HISS gives a (11-20)-oriented CdZn3Se2Te2 surface (space group R3m) (thickness t = 10.5 Å) a theoretical Eg of 2.7 eV.
DFT (LDA) gives a (10-11)-oriented Ag4Cu surface (space group R-3m) (thickness t = 9.8 Å) (remark: doubtful: it includes the strain energy of another functional's geometry) a surface energy of 1.4 J m⁻².
vdW-DF2 predicts that a (110)-oriented YSc2Cu surface (space group Cmcm) (thickness t = 8.5 Å) has a workfunction of 2.5 eV.
MACE-MPA-0 (machine-learned potential) predicts that Nb12Al5SiC6 (space group P-62m) has a K0 of 167 GPa.
HSE03 predicts that a neutral missing Pd atom in Sc4PdGa3 (space group Pmm2) (32-atom simulation cell) has an average DOS within approximately ±0.4 eV of the Fermi level of 0.637 states/eV per atom.
DFT (r2SCAN) gives a neutral V vacancy (site 1 of 2) in V2W3N5 (space group Cm) (30-atom cell) an average DOS within approximately ±0.4 eV of the Fermi level of 0.340 states/eV per atom.
hybrid DFT (HSE06) gives a (110)-oriented SrPtO3 surface (space group Cmcm) (thickness t = 6.1 Å) an ionization energy of 5.3 eV.
hybrid DFT (HSE06) gives Tl2PdCl3Br (space group Amm2) a theoretical HOMO-LUMO energy gap ΔEHL of 2.255 eV.
MACE-MPA-0+D3(BJ) (machine-learned potential) gives a neutral missing O atom (3-fold site) in Sr2CdTeO6 (space group C2/m) (30-atom cell, chemical potentials of the pure elements) a ΔEf of 3.2 eV.
DFT-PBEsol gives a neutral Ge-on-Si antisite (next to 4 Ge) in Ge3Si2 (space group C2/c) (50-atom cell, Ge-rich) a ΔEf of 0.0 eV.
HSEsol gives the (100) surface of KLiZnTe2 (space group I-4m2) (4.3 Å film) an ionization energy of 5.1 eV.
DFT (LDA) gives a two-dimensional crystal of nickel disulfide (space group P21/c) (4L) an ionization energy of 5.0 eV.
DFT-PBEsol predicts that a (100)-oriented La2AgGa2 surface (space group P4/mbm) (thickness t = 7.1 Å) has a workfunction of 3.0 eV.
DFT-PBEsol gives a (11-20)-oriented K2CuCoH6 surface (space group P-3m1) (thickness t = 5.6 Å) an EA of 1.4 eV.
vdW-DF-cx predicts that Zr5TiSn2 (space group Pm) has an average DOS within approximately ±0.4 eV of the Fermi level of 0.995 states/eV per atom.
rVV10 predicts that a neutral missing Se atom (site 3 of 5) in WMo3Se5Te3 (space group Pm) (24-atom cell, chemical potentials of the pure elements) has a ΔEf of 3.0 eV.
HSE12s predicts that a (110)-oriented Fe4CoGa surface (space group P4/mmm) (thickness t = 8.1 Å) (remark: doubtful: it includes the strain energy of another functional's geometry) has a surface energy of 1.6 J m⁻².
DFT-PBEsol predicts that a neutral missing O atom (3-fold site) in a sheet of AgSeO3 (20-atom cell, chemical potentials of the pure elements) has a ΔEf of -0.2 eV.
DFT-PBEsol predicts that a neutral missing As atom (site 1 of 2) in TaNb5As2P4 (space group Cm) (36-atom cell, chemical potentials of the pure elements) has a ΔEf of 4.0 eV.
BLYP predicts that Na2GaBO4 (space group I-4) has a volume of 11 A^3/atom.
DFT (r2SCAN) predicts that a (001)-oriented Fr2SnI4 surface (space group I4/mmm) (thickness t = 9.6 Å) has a surface energy of 0.1 J m⁻².
DFT (LDA) predicts that Zn on the Ge site in L12 Ni3Ge (1 out of 8) has an average DOS within approximately ±0.4 eV of the Fermi level of 0.875 states/eV per atom.
DFT-PBEsol predicts that a (010)-oriented RuCo4Ni surface (space group Amm2) (thickness t = 3.8 Å) has a surface energy of 3.0 J m⁻².
DFT-PBEsol gives Ra on the Rb site (5-fold site) in RbSO2H (space group C2/m) (1 out of 8) a total spin moment ms of the cell of 1 Bohr magnetons and a largest local magnetic moment (spin contribution) of 0.270 Bohr magnetons.